First-principles data

Q: What does G₀W₀@r2SCAN, with spin-orbit coupling where it matters, averaged at 300 K, over all directions give for ferroelectric orthorhombic ZrO2?
A: The mean hole mass by G0W0 is 2.04 mₑ.

Task: estimate the G₀W₀@r2SCAN, with spin-orbit coupling where it matters, averaged at 300 K, over all directions result for SrIn2AsP (Pnma, orthorhombic).
Answer: mean hole mass by G0W0 0.16 mₑ